When AlRhSe3 (#33) is calculated with r²SCAN, the bulk modulus B0 is 104 GPa. When RbTlAu2Br6 (#8) (nonmagnetic calculation) is calculated with r2SCAN+rVV10, the bulk modulus B0 is 19 GPa. When Ti2ZnB2 (#187) is calculated with r²SCAN, the bulk modulus B0 is 152 GPa. We ran r2SCAN+U on CoPa2O6 (#15) and found that its bulk modulus B0 is 156 GPa. We ran r²SCAN on CsRbTa2O6 (#12) and found that its bulk modulus B0 is 68 GPa. We ran r²SCAN on PdAg (Fd-3m) and found that its bulk modulus B0 is 143 GPa. We ran PBE on ScTiAl4Si2 (#115) (nonmagnetic calculation) and found that its bulk modulus B0 is 103 GPa. We ran r2SCAN+rVV10 on EuCuSn (#194) and found that its bulk modulus B0 is 50 GPa. We ran r²SCAN on KB3CN2 (#38) and found that its bulk modulus B0 is 102 GPa. When Be2SiO4 (I-42d) is calculated with r²SCAN, the bulk modulus B0 is 205 GPa. Experiment gives Be2SiO4 (phenacite, R-3) a bulk modulus of 212.8 GPa (single crystal, 298 K, adiabatic). When CrWN2 (Amm2) is calculated with r²SCAN, the bulk modulus B0 is 276 GPa. When tantalum pentafluoride (TaF5) (#139) is calculated with r2SCAN+rVV10, the bulk modulus B0 is 28 GPa.